| Crystal | Symmetry | Case | Functional | Formation energy E_f [eV] |
|---|---|---|---|---|
| Al3 Ca4 Si1 | Pmm2 | neutral vacancy on the calcium sublattice (next to 3 Al and 4 Si), 32-atom supercell, referenced to the pure elements | SevenNet-0 (machine-learned potential) | 2.0 |